First-principles data

At the RPBE level, Al solute at the (11-21)[1-100] STGB in hcp Ru (areal solute density 1.19 atoms/nm²) (remark: the same calculation in r2SCAN missed its lab check) shows a segregation energy from its most stable site in bulk Ru (negative if bound) (most stable site) of -0.53 eV.